{"compound": "pyrochlore-type Sc₂Si₂O₇", "method": "r2SCAN", "energy of formation [eV/atom]": -3.37}